Within RPBE, a single cobalt atom on the (0001) face of magnesium (remark: the same calculation in r2SCAN+rVV10 missed its lab check on barriers; may be too low, as the atom has already sunk at this saddle) is found to have an energy barrier for the exchange mechanism with a surface atom of 0.406 eV.

an isolated Ru adatom on Au(111) under 3% biaxial tensile strain was studied in DFT (PBEsol) (remark: not checked against measurements; the adatom is metastable, as it's lower once it enters or rearranges the surface; probably depends on the cell's size), where its energy barrier for the exchange mechanism with a surface atom equals 0.280 eV.